At the GGA-PBEsol level, the (001) surface of Si2C [Fd-3m] (6.1 Å film) shows a surface energy per unit area of 0.9 J/m^2.
At the GGA-PBEsol level, the PdRuGeSi(100) surface [P21] (9.6-Å-thick slab) shows a computed VBM–CBM gap of 0.0 eV.
At the GGA-PBE level, CrMoW2N4 [Cm] shows a computed VBM–CBM gap of 0.0 eV.
At the WC level, the Co(111) surface [Fm-3m] (6.0-Å-thick slab) (remark: doubtful: it includes the strain energy of another functional's geometry) shows a surface energy per unit area of 3.2 J/m^2. Measurements on Co (Fm-3m) find a mean surface energy of 1.95 J/m² (solid-vapour, near melting point).